{"compound": "Na3Ag2Cl5", "space_group": "R-3m", "system": "(11-20) surface, 8.1 Å film", "method": "PET-MAD-S 1.6 (machine-learned potential)", "specific surface energy [J m⁻²]": 0.36}
{"compound": "Pb2SSe", "space_group": "#166", "system": "(11-20) face, 4.2 Å thick", "method": "revPBE", "ionization energy [eV]": 4.66}
{"compound": "hafnium zirconium nitride (HfZr2N3)", "space_group": "#139", "system": "C dopant on a N site (CN) (next to 4 Hf and 2 Zr), doped with 16.7% carbon", "method": "DFT-PBEsol", "D(E) averaged from about 0.4 eV below to about 0.4 eV above EF [states/eV per atom]": 0.289}
{"compound": "barium arsenide (Ba4As3)", "space_group": "#220", "system": "neutral Ba monovacancy (VBa), 28-site supercell, μ_As at the As-rich limit", "method": "MACE-MPA-0 (machine-learned potential)", "ΔEf [eV]": 1.68}
{"compound": "tetragonal FeTe", "system": "ultrathin sheet, N = 4 layers", "method": "rev-vdW-DF2", "magnetization M [μ_B/atom]": 0.98}
{"compound": "WMoSe2Te2", "space_group": "#187", "system": "S dopant on a Se site (SSe), 1 in every 8 substituted", "method": "HSE06@PBE", "calculated largest energy gap near the Fermi level [eV]": 1.036, "calculated HOMO-LUMO gap [eV]": 1.036}
{"compound": "3C-SiC", "space_group": "#216", "system": "(110) face, H-passivated thin film, t = 10.8 Å", "method": "PBE+D3", "E_vac − E_CBM [eV]": 3.26}
{"compound": "NbMoTe4", "space_group": "P-6m2", "system": "neutral Te vacancy (next to 3 Nb), 24-atom cell, from the pure elements", "method": "optB88-vdW", "remark": "doubtful: it includes the strain energy of another functional's geometry", "ΔEf [eV]": 1.92}